Simulation summary

crystal & case & functional & remark & mean absolute value of C_Q(O-17) over the 13 sites bonded to 3 In [MHz] \\
\hline
amorphous In-Ga-Zn oxide (In:Ga:Zn = 10:1:1) & hydroxyl's O at interstitial H (charge +1) & HSE06 on r²SCAN geometries & such values missed their lab check; a learned potential made the glass; some sites aren't minima in HSE06; some sites include a lasting rearrangement of the glass & 5.31 \\